First-principles data

Q: What does HSE06 give for missing O atom with N added, near the boundary of amorphous Al₂O₃ on amorphous InGaZnO₄ (a-InGaZnO₄ side of interface 1, d = 0.2 Å) (remark: one site in one model)?
A: The net magnetic moment (spin only) in charge state +2 is 1 Bohr magnetons, the length of the shortest bond formed by the N atom, with O, charge state +2 is 1.328 Å, the IAO atomic charge of N for the defect in charge state +2 is -0.44 e and the maximum Hirshfeld spin moment on a single atom (N), charge state +2 is 0.63 Bohr magnetons.

Q: What does HSE06 give for Co_Pd in a penta-PdSe₂ single layer without substrate (remark: such sites, shapes and spins missed their lab check)?
A: The total magnetic moment (spin only) in charge state +1 is 2 Bohr magnetons, the nearest-neighbour Co–Se distance in charge state +1 is 2.41 Å, the Bader charge of Co for the defect in charge state +1 is 0.80 e, the total magnetic moment (spin only) in charge state 0 is 1 Bohr magnetons, the nearest-neighbour Co–Se distance in charge state 0 is 2.35 Å and the Bader charge of Co for the defect in charge state 0 is 0.61 e.

Q: What does HSE06 give for near-interface V_O for SiO₂ on the polar c-plane faces of 4H-SiC (amorphous SiO₂ on 4H-SiC(0001̄) (C face), interface no. 2, 2.5 Å from the interface into the SiO₂, site with 2 Si nearest neighbours) (remark: one site in one model)?
A: The net magnetic moment (spin only) in charge state +1 is 1 Bohr magnetons, the shortest Si-Si distance across the vacancy in charge state +1 is 3.45 Å and the maximum Hirshfeld spin moment on a single atom (Si), charge state +1 is 0.43 Bohr magnetons.

Task: estimate the HSE06 result for interstitial H at the interface between SiO₂ and Si₀.₇₅Ge₀.₂₅(001) strained to the Si lattice (1.0 Å into the Si0.75Ge0.25 from interface 2, bonded to 1 O at charge +1, bonded to 1 Si at charge -1) (remark: one site in one model; its depth differs with its charge).
Answer: net magnetic moment (spin only) in charge state +1 0.00 Bohr magnetons, length of the shortest bond formed by the H atom, with O, charge state +1 0.997 Å and IAO atomic charge of H for the defect in charge state +1 0.41 e

Task: estimate the HSE06 result for Co on Se's site in free-standing monolayer 2H-MoSe2 (remark: the spin is unsure; may be a broken-symmetry spin state; such sites, shapes and spins missed their lab check).
Answer: total magnetic moment (spin only) in charge state -1 2 Bohr magnetons

Q: What does HSE06 give for V_O + 2 F near the a-Al₂O₃/a-In₃GaZn₂O₈ interface (a-Al₂O₃ side of interface 1, d = 5.2 Å) (remark: one site in one model)?
A: The net magnetic moment (spin only) in charge state 0 is 0.00 Bohr magnetons.

Q: What does HSE06 give for Si_ad on free-standing ML 2H-WSe₂ (remark: such sites, shapes and spins missed their lab check)?
A: The total magnetic moment (spin only) in charge state +2 is 0.0 Bohr magnetons, the nearest-neighbour Si–Se distance in charge state +2 is 2.43 Å, the elevation of the silicon atom above the sheet's outer plane of atoms with charge +2 is 1.37 Å, the Bader charge of Si for the defect in charge state +2 is 1.03 e, the total magnetic moment (spin only) in charge state +1 is 1 Bohr magnetons and the nearest-neighbour Si–Se distance in charge state +1 is 2.46 Å.

Task: estimate the HSE06 result for a V_O–2H complex near the a-SiO₂/a-InGaZnO₄ interface in model 2 (a-InGaZnO₄ side of interface 1, d = 2.3 Å) (remark: one site in one model).
Answer: net magnetic moment (spin only) in charge state 0 0.00 Bohr magnetons